Simulation summary

RbMgRhF6 [Imma] by r²SCAN (remark: has imaginary modes; without LO-TO splitting) → highest Γ-point phonon frequency 589 cm^-1
α-(UO2)2(C2O4)(OH)2·2H2O by r2SCAN+rVV10 → ω_max 3561 cm^-1, maximum ω_LO(Γ) 3561 cm^-1, mean phonon frequency 789 cm^-1, Debye characteristic temperature from the first moment of the phonon spectrum 1514 K, largest phonon band gap 1373 cm^-1, vibrational zero-point energy 146.7 meV per atom
Ba6Mg11F34 [P-1], at 300 K by r²SCAN → a-axis lattice thermal conductivity of a single 100 nm grain 1.6 W m⁻¹ K⁻¹, b-axis lattice thermal conductivity of a single 100 nm grain 1.5 W m⁻¹ K⁻¹, lattice thermal conductivity along the c axis within a single 100 nm grain 1.5 W m⁻¹ K⁻¹
Mg4TeSe3 [R3m] by r2SCAN+rVV10 → pressure derivative of the highest mode frequency 8.2 cm-1/GPa, mode Grüneisen parameter γ of the highest optical phonon 1.16, lowest mode Grüneisen constant from 50 cm-1 upwards -1.5, bulk modulus of elasticity 47 GPa
Y2IrO6 [P21/c] by r2SCAN and HSE06 → highest polar LO phonon frequency 733 cm^-1
LaAlTeO6 [P-31c] by r²SCAN → static k value 13.6
ZrNi4Zn [F-43m] by r²SCAN → phonon energy ħω below which 50% of the resistivity ρ(77 K) arises 13 meV
Ag3WO3F3 [R3], mobile electrons by r2SCAN+SOC → Seebeck coefficient S at T = 600 K and doping concentration 1e+18 cm⁻³ -538 μV K⁻¹, Seebeck coefficient S at T = 600 K and doping concentration 1e+19 cm⁻³ -341 μV K⁻¹, Seebeck coefficient S at T = 600 K and doping concentration 1e+20 cm⁻³ -159 μV K⁻¹, Seebeck coefficient S at T = 600 K and doping concentration 1e+21 cm⁻³ -48 μV K⁻¹
Zr3GeN [Cmcm] by r²SCAN → superconducting Tc (mu* = 0.10) 0.59 K, superconducting Tc (mu* = 0.16) 0.00 K
Hf2FePtBi2 [I-42d], at 600 K by r²SCAN → κ_L 3.4 W m⁻¹ K⁻¹, isotopically pure lattice thermal conductivity 3.4 W m⁻¹ K⁻¹, lattice thermal conductivity at a grain size of 100 nm 2.5 W m⁻¹ K⁻¹, thermal diffusivity of the lattice 1.7 mm²/s, ρc_v 1.95 MJ/(m³ K), heat-capacity-weighted phonon–phonon linewidth in per cent of frequency 1.6
LaMg2NbN4 [Pmn21], mobile electrons by r2SCAN+SOC → Seebeck coefficient S at T = 900 K and doping concentration 1e+18 cm⁻³ -616 μV K⁻¹, Seebeck coefficient S at T = 900 K and doping concentration 1e+19 cm⁻³ -419 μV K⁻¹, Seebeck coefficient S at T = 900 K and doping concentration 1e+20 cm⁻³ -233 μV K⁻¹, Seebeck coefficient S at T = 900 K and doping concentration 1e+21 cm⁻³ -116 μV K⁻¹
Sr3CaTe4 [Cmmm] by r2SCAN+SOC → Seebeck coefficient at zero doping and T = 900 K -290 μV K⁻¹
trinickel boride (Ni3B) [Pnma] by r²SCAN → phonon energy ħω below which 50% of the resistivity ρ(77 K) arises 17 meV
CdZn2S3 [Cc] by r²SCAN → formation energy -0.91 eV/atom
BaZn2 [C2/c] by r²SCAN → root-mean-square displacement of barium atoms along a at 298 K 0.145 Å, square root of the b-axis mean-square displacement of Ba at 298 K 0.143 Å, 298 K rms displacement ⟨u_c²⟩^(1/2) of barium atoms 0.138 Å, root-mean-square displacement of zinc atoms along a at 298 K 0.145 Å, square root of the b-axis mean-square displacement of Zn at 298 K 0.147 Å, 298 K rms displacement ⟨u_c²⟩^(1/2) of zinc atoms 0.160 Å
lutetium scandate (LuScO3) [P63cm] by r²SCAN → electronic contribution to the dielectric constant 4.05, ionic contribution to the dielectric constant 11.8, optical refractive index 2.01, linear birefringence 0.060, normal-incidence reflectance below the band gap 0.113, electronic polarizability α_e 7.77 Å³ per formula unit
SrYAgTeSe2 [Cmcm] by r2SCAN+rVV10 and r2SCAN → conduction-band Fröhlich electron–phonon coupling constant 2.14, electron polaron stabilization energy 47 meV, m*_pol (electron) 1.4 mₑ, hole polaron coupling constant (Froehlich alpha) 1.70, binding energy of the hole polaron 37 meV, hole polaron effective mass 0.72 mₑ
ZnInGaTe3S [P1] by r2SCAN+rVV10 and r2SCAN (remark: signs depend on the cell's orientation) → piezoelectric strain tensor component d11 -1.2 pC/N, piezoelectric strain tensor component d12 0.9 pC/N, piezoelectric strain tensor component d13 0.2 pC/N, piezoelectric strain tensor component d14 3.0 pC/N, piezoelectric strain tensor component d15 -0.4 pC/N, piezoelectric strain tensor component d16 0.5 pC/N
C2H10Li2N2O8S2 [C2/c] by r2SCAN+rVV10 → ω_max 3293 cm^-1, maximum ω_LO(Γ) 3290 cm^-1, mean phonon frequency 1041 cm^-1, Debye characteristic temperature from the first moment of the phonon spectrum 1996 K, largest phonon band gap 1349 cm^-1, vibrational zero-point energy 193.5 meV per atom
CrW3S8 [P-6m2] by r2SCAN+rVV10 → cell volume per atom 17.9 Å3/atom
BaGa2Se2S2 [Cccm], mobile electrons by HSE06+SOC → Seebeck coefficient S at T = 600 K and doping concentration 1e+18 cm⁻³ -477 μV K⁻¹, Seebeck coefficient S at T = 600 K and doping concentration 1e+19 cm⁻³ -283 μV K⁻¹, Seebeck coefficient S at T = 600 K and doping concentration 1e+20 cm⁻³ -125 μV K⁻¹, Seebeck coefficient S at T = 600 K and doping concentration 1e+21 cm⁻³ -50 μV K⁻¹
defect chalcopyrite mercury thiogallate [I-4], mobile electrons by HSE06+SOC → Seebeck coefficient S at T = 300 K and doping concentration 1e+18 cm⁻³ -301 μV K⁻¹, Seebeck coefficient S at T = 300 K and doping concentration 1e+19 cm⁻³ -126 μV K⁻¹, Seebeck coefficient S at T = 300 K and doping concentration 1e+20 cm⁻³ -34 μV K⁻¹
lithium orthotantalate (Li3TaO4) [P2/c] by r²SCAN → average self-force constant of Li 55 N/m, average self-force constant of Ta 603 N/m, average self-force constant of O 223 N/m
Ag4Hg3Sn2Se9 [P1] by r2SCAN+SOC (remark: The undoped crystal's own electrons and holes change the coefficient by 10 μV/K or more up to 10¹⁸ per cm³ at 600 K and up to 10¹⁹ at 900 K, and the second set's often at heavier doping and lower temperature too. Those values, of which some even have their sign reversed, hang on the gap, and on giving electrons and holes the same relaxation time. r2SCAN usually makes a gap too narrow. HSE06 gives these bands a gap of 0.95 eV) → lowest principal conductivity over scattering time at 300 K without doping 5.1e-05 ×10¹⁸ per Ω m s, lowest principal conductivity over scattering time at 600 K without doping 0.025 ×10¹⁸ per Ω m s, lowest principal conductivity over scattering time at 900 K without doping 0.26 ×10¹⁸ per Ω m s